V_O in amorphous In-Zn-O (In:Zn = 5:1 at. ratio) (174-atom cell, configuration 7) was studied in HSE06 (relaxed in HSE06) + transition-state theory with r²SCAN prefactors (remark: a learned potential made the glass; not checked against measurements; the highest saddle's energy is only estimated; corrected for the glass's own relaxation), where its defect diffusivity at 100 °C in charge state +2, as log10(D in cm²/s) equals -13.7, its defect diffusivity at 200 °C in charge state +2, as log10(D in cm²/s) equals -11.1, its defect diffusivity at 300 °C in charge state +2, as log10(D in cm²/s) equals -9.3 and its defect diffusivity at 400 °C in charge state +2, as log10(D in cm²/s) equals -8.2.
an O vacancy in amorphous InGaZnO4 (cooled at 3 K/ps) (168-atom sample no. 2) was studied in HISS + transition-state theory with r²SCAN prefactors (remark: a learned potential made the glass; not checked against measurements; corrected for the glass's own relaxation), where its defect diffusivity at 100 °C in charge state +2, as log10(D in cm²/s) equals -24.4, its defect diffusivity at 200 °C in charge state +2, as log10(D in cm²/s) equals -19.0, its defect diffusivity at 300 °C in charge state +2, as log10(D in cm²/s) equals -15.5 and its defect diffusivity at 400 °C in charge state +2, as log10(D in cm²/s) equals -13.1.